Computed values

With DD-RSH-CAM, we obtain for an iron substitutional on tantalum in ferroelectric LiTaO₃ (No. 161) a distance from the Fe atom to its nearest neighbour, O (charge -3) of 2.02 Å and a displacement of the Fe atom from the lattice site (charge -3) of 0.04 Å.
With r2SCAN, we obtain for Fe on Ti's site in Pb2ZrTiO6 (R3m) a distance from the Fe atom to its nearest neighbour, O (charge +1) of 1.81 Å, a displacement of the Fe atom from the lattice site (charge +1) of 0.08 Å, a distance from the Fe atom to its nearest neighbour, O (charge -1) of 1.94 Å, a displacement of the Fe atom from the lattice site (charge -1) of 0.03 Å, a distance from the Fe atom to its nearest neighbour, O (charge -2) of 2.03 Å and a displacement of the Fe atom from the lattice site (charge -2) of 0.04 Å.